Calculated properties

Calculations on B4 ZnO (applied [1-100]–[11-20] shear of +5.4%) with r²SCAN yield an avg. NN distance r_NN of 1.975 Å, a distance from zinc to the closest atom in its first coordination shell of 1.975 Å and a distance from zinc to the furthest atom in its first coordination sphere of 1.980 Å. Calculations on tetragonal CuRh2Pt (space group I4/mmm, no. 139) (using the IrRh2Pt cell parameters) with r²SCAN yield an avg. NN distance r_NN of 2.715 Å and a mean distance between the copper site and the 12 closest atoms of 2.718 Å. Calculations on orthorhombic Zr3C (space group Immm, no. 71) (using the Ti3C cell parameters) with r²SCAN yield an avg. NN distance r_NN of 2.127 Å and a mean distance between the zirconium site and the 2 closest atoms of 2.141 Å. Calculations on Ba2LaNbO6 (space group C2/m) (+2% uniaxial strain along [100], other dimensions held) with HSE06 yield an avg. NN distance r_NN of 2.181 Å, a distance from lanthanum to the closest atom in its first coordination shell of 2.385 Å and a distance from lanthanum to the furthest atom in its first coordination sphere of 2.429 Å.